First-principles data

Calculations on Tc_Sn in tetragonal rutile SnO₂ (charge +2, spin 1/2, about D2h symmetry, nucleus: O with 1 Tc at 1.89 Å and 2 Sn at 2.21 Å, 1.89 Å from the atom with the most spin, mean of 2 alike) with r²SCAN on HSE06 geometries yield a quadrupole coupling eQVzz/h of ¹⁷O of 2.65 MHz and a net spin on the atom (in its Voronoi cell) of -0.022 electrons.
With HSE06 ΔSCF on r²SCAN+rVV10 geometries, we obtain for a C atom (in a molecule with no bond to the surface; bonded to 3 H and N) of intact adsorbed MeNH2 on non-crystalline SiO₂ carrying 4.1 OH per nm² of surface (0.69 nm⁻² coverage) (remark: not checked against measurements; one small patch, and a learned potential made the glass; the surface is metastable, as it has a lower form) a core-level C 1s binding-energy shift (relative to C bonded to 3 H and N in gaseous MeNH2) of 0.14 eV.
With DFT (r2SCAN), we obtain for interstitial Ta in wurtzite GaN (P63mc) (net spin 0 μB at charge +3 and 1 μB at charge +2) (remark: the same atoms are lower as another defect; from an extrapolated curve; such barriers missed their lab check, and real ones can be far lower) a classical capture barrier from the configuration-coordinate curves (electron capture at charge +3) of 0.00 eV, a Marcus capture barrier (electron capture at charge +3) of 0.00 eV and a Marcus capture barrier (hole capture at charge +2) of 0.54 eV.
Calculations on a single antimony atom on the (0001) face of osmium with DFT-PBEsol (remark: the same calculation in r2SCAN+rVV10 missed its lab check on barriers) yield a hopping diffusion barrier in the easiest direction of 0.207 eV.
With PBEsol on r²SCAN+rVV10 geometries, we obtain for a Pca2_1 Hf₀.₅Zr₀.₅O₂(111) ferroelectric capacitor with Pt(111) electrodes under short-circuit boundary conditions (6 cation planes thick, ordered alloy, fcc Pt strained to fit the film, abrupt single-domain model, polarization counted from cubic fluorite, with 1/2 N added for each outermost cation at its top interface, polarized away from the top interface) (remark: not checked against measurements; an electrode reconstructed; an electrode reconstructed in the reference capacitor) a shift of the top interface's electron barrier from the stoichiometric interface's of 0.42 eV.
Calculations on Cd_Ga in GaAs (charge -1, atom: As with 3 Ga at 2.41 Å and 1 Cd at 2.58 Å, 2.6 Å from the defect) with DFT (r2SCAN) yield a Bader charge of As (ground state) of -0.68 e and a change in the Bader charge of As (from the perfect crystal) of -0.01 e.
Calculations on V_O-Si_Y in cubic Y₂O₃ (charge +3, on the Y site with 6 O at 2.25 to 2.33 Å, atom: O with 1 Si at 1.67 Å and 3 Y at 2.37 to 2.94 Å, 1.7 Å from the defect) with DFT (r2SCAN) yield a Bader charge of O (ground state) of -1.60 e and a change in the Bader charge of O (from the perfect crystal) of -0.13 e.
With HSE06 on r²SCAN geometries, we obtain for a Ga atom (bonded to 4 O and 1 H; to 4 O without the defect; 1.65 Å from the defect) at interstitial H (charge -1; as H on metal; nearest metals Ga at 1.6 Å, Ga at 1.6 Å, Ga at 2.9 Å, Ga at 3.0 Å and Ga at 3.3 Å) in a-GaZnO (Ga:Zn = 5:1) (remark: such values missed their lab check; a learned potential made the glass; usually not the lowest form at this charge) a quadrupole coupling C_Q of ⁷¹Ga of 19.5 MHz.
Calculations on a Ga atom (bonded to 5 O; to 4 O without the defect; 3.92 Å from the defect) at an O vacancy with one H 2.5 Å away (charge -1; as H on metal; the missing O was bonded to 2 Ga and 2 Zn; the metals nearest to the vacant site are Zn at 1.6 Å, Ga at 2.1 Å, Ga at 2.2 Å, Zn at 2.4 Å and Ga at 3.6 Å) in a-GaZnO (Ga:Zn = 2:1) with LAK on r²SCAN geometries (remark: such values missed their lab check; a learned potential made the glass; metals trap two of the electrons) yield a quadrupole coupling C_Q of ⁷¹Ga of 13.2 MHz.
With r²SCAN+rVV10, we obtain for the band of the rock of NH2 bonded to Si (mixed with the Si-N stretch of NH2 bonded to Si; motion of the slab's own bonds; the higher in wavenumber of 2 such; 5 modes per cell) at the reacting site before the step N-MoF5* + NH3 → N-MoF4(NH2)* + HF (earlier: MoF6 binds at N-H and loses F as HF; one surface proton had also moved) on β-Si3N4(0001) with 6.0 NH2 and 6.0 NH per nm² (1.5 nm² cell) a share of the named motion in the band of 67 %.
With r²SCAN on r²SCAN+rVV10 geometries, we obtain for a surface O atom (bonded to Al, and to W of the adsorbate; 0.5 Å above the adsorbate-free surface's top heavy atom) beside the adsorbed product of the step WF5* → WF4* + F* (earlier: WF6 dissociates at its bond to F) on clean α-Al₂O₃(0001) (0.73 nm⁻² coverage) (remark: the product may have lower forms; less sure, as electrons probably drifted into a level that the hole pulls down) a Bader charge of O (with the core hole, counting its charge) of -0.64 e.
Calculations on the band of the antisymmetric N-C stretch of CH3 bonded to N (3 modes per cell) at the reacting site after the step Ge-H* + Hf(NMe2)4 → Ge-Hf(NMe2)3* + HNMe2 on Ge(111), with one H on each top Ge atom (1.2 nm² cell) with r²SCAN+rVV10 (remark: the product may have lower forms) yield a harmonic wavenumber of the band's lowest mode of 1173 cm-1 and a harmonic wavenumber of the band's highest mode of 1178 cm-1.
Calculations on a Hf atom (bonded to H, 6 C and 2 Cl, and to 3 Ru of the surface) of intact adsorbed HfCp2Cl2 on bare Ru(0001) (coverage 0.99 per nm²) with PBEsol ΔSCF on r²SCAN+rVV10 geometries (remark: not checked against measurements; partly dissociated, with a bond stretched by over 18%; less sure for a transition metal in a compound) yield a core-level Hf 4f7/2 binding-energy shift (relative to Hf bonded to 2 Cl and 10 C in gaseous HfCp2Cl2, after adding the adsorbate-free surface's work function) of -1.46 eV.
Calculations on Siᵢ-Ge_Si in Si (total spin moment of 1 μB in the +1 charge state and 0 μB in the 0 charge state, with a metastable structure in the 0 charge state) with DFT (r2SCAN) (remark: one charge is never the lowest (negative U); it has rearranged away from the named sites; this method missed its lab check) yield a transition level above valence band (+1/0) of 0.47 eV and a transition level below conduction band (+1/0) of 0.30 eV.
With rev-vdW-DF2//r²SCAN+rVV10, we obtain for initially bare amorphous InGaZnO4, after replacing 7.7 O per nm² by 2 Cl each (1.16 nm² cell) (remark: a rebuilt layer, which a real surface needn't reach; one patch of a glass that a learned potential made) a shift of the vacuum level from the unmodified surface (against the potential deep in the slab) of 1.70 eV.
With optB88-vdW on rev-vdW-DF2 geometries, we obtain for an ordered monolayer of the carboxylic acid C9H18O2 (R-COOH → RCOO* + ½ H2, R = octyl) on bare ZrN(100) (3.18 molecules per nm², 1 per cell) (remark: not checked against measurements; noisy by about 0.05 eV) a work function of the uncoated surface of 2.70 eV.